First-principles data

MEAM (force field) gives CoCu (P-6m2, no. 187) a VRH shear modulus G of 64.95 GPa, a Hill-averaged Young's modulus of 173.7 GPa, an ω_max(Γ) of the simulation cell of 260.5 cm⁻¹ and an E − E(P63/mmc ordering) of -56.07 meV per atom. PET-OMat-S (machine-learned potential) predicts that NbWAl10 (P312, no. 149) has a VRH shear modulus G of 90.96 GPa, a Hill-averaged Young's modulus of 213.8 GPa, a second-order elastic constant C11 of 211.9 GPa, a second-order elastic constant C12 of 45.56 GPa, a second-order elastic constant C13 of 60.76 GPa and a second-order elastic constant C33 of 232.6 GPa.